Simulation summary

In3Au3S3Te2Se [Cm, #8] by LDA (remark: doubtful: it includes the strain energy of another functional's geometry) -> formation enthalpy -0.2 eV per atom
GaCo2CuTe4 [I-42m, #121] by rSCAN (remark: not the ground state; doubtful: it includes the strain energy of another functional's geometry) -> formation enthalpy 0.0 eV per atom
Mg2AgBr5 [Cmcm] by vdW-DF2 -> formation enthalpy -1.4 eV per atom
SnMgSeTe [P3m1, #156] by N12 (remark: doubtful: it includes the strain energy of another functional's geometry) -> formation enthalpy -0.4 eV per atom
Al2AuAgS4 [P2221, #17] by r2SCAN (remark: doubtful: it includes the strain energy of another functional's geometry) -> formation enthalpy -0.8 eV per atom
PbY2 [P4/nmm, #129] by PET-MAD-S 1.6 (machine-learned potential) -> formation enthalpy -0.6 eV per atom
Fe2LaSi2N [Cmmm, #65] by MACE-MPA-0 (machine-learned potential) (remark: not the ground state; doubtful) -> formation enthalpy -0.5 eV per atom
americium disulfide [P21/m, #11] by PBEsol (remark: not the ground state) -> formation enthalpy -1.5 eV per atom
2H-barium nickelate [P63/mmc, #194] by r2SCAN -> formation enthalpy -2.0 eV per atom
AlAgY [Imm2, #44] by PET-OMat-S (machine-learned potential) -> formation enthalpy -0.5 eV per atom
ZnFe3Hf4 [P4/mmm, #123] by SevenNet-l3i5 (machine-learned potential) -> formation enthalpy -0.4 eV per atom
Hg3STe2 [P1, #1] by PBEsol -> formation enthalpy -0.1 eV per atom
PdNa2S2 [Cmc21, #36] by vdW-DF-C09 -> formation enthalpy -1.1 eV per atom
Ag2GeSSe2 [Cmc21] by PBEsol -> formation enthalpy -0.2 eV per atom
CuAsTe [Pbcn, #60] by TM (remark: doubtful: it includes the strain energy of another functional's geometry) -> formation enthalpy 0.1 eV per atom
GeSc2Te4 [I-4m2] by PBEsol -> formation enthalpy -0.8 eV per atom
La2NiVO6 [R-3] by HSE06 (remark: not the ground state) -> formation enthalpy -2.9 eV per atom
PtFe3 [Immm, #71] by PET-OMat-S (machine-learned potential) -> formation enthalpy -0.1 eV per atom
Cd2AgCu3Si2Te8 [C2, #5] by HSE06 -> formation enthalpy -0.3 eV per atom
Li3KH4Se4 [P2, #3] by PBEsol -> formation enthalpy -0.6 eV per atom
IrCo2CuAl4 [R-3m] by BLYP (remark: doubtful: it includes the strain energy of another functional's geometry) -> formation enthalpy -0.6 eV per atom
Si13C [Imm2, #44] by PET-OMAD-S (machine-learned potential) -> formation enthalpy 0.1 eV per atom
MgYAu2 [Amm2] by HSE06 -> formation enthalpy -0.7 eV per atom
AsS2 [C2/m] by r²SCAN+D3(BJ) -> formation enthalpy -0.1 eV per atom
Mo2WS3Se3 [Cm, #8] by rev-vdW-DF2 (remark: doubtful: it includes the strain energy of another functional's geometry) -> formation enthalpy -0.8 eV per atom
BeCs2Si [Cmcm, #63] by LDA (remark: doubtful: it includes the strain energy of another functional's geometry) -> formation enthalpy 0.1 eV per atom
NbCo6Ag5 [Cmmm] by HSE06 (remark: doubtful) -> formation enthalpy 0.1 eV per atom
Hg3Cd2Te5 [R3m, #160] by BEEF-vdW -> formation enthalpy -0.2 eV per atom
HgSc4P4Te [R3m] by PBEsol -> formation enthalpy -1.0 eV per atom
YPd5Te [P4/mmm] by revTPSS -> formation enthalpy -0.6 eV per atom
BiHgBaNa [F-43m, #216] by WC (remark: doubtful: it includes the strain energy of another functional's geometry) -> formation enthalpy -0.6 eV per atom
ZnBa4O5 [I4, #79] by MACE-MPA-0 (machine-learned potential) -> formation enthalpy -2.3 eV per atom